Computed values

According to r2SCAN with HSE06 band edges, the point defect N_i in 2H-AlN has an E(2+/3+) - E_VBM of 0.11 eV.